| Formula | Method | Binding energy [eV] |
|---|---|---|
| threefold-coordinated oxygen vacancy adjacent to two Sc atoms in 4 nm HfO2 on 4.5 nm SiO2 | DFT-HSE06 | 1.69 |
| N2 on NaF(001) at +1% strain | CCSD(T) embedded in MP2 and periodic PBE-D3 | 0.0829 |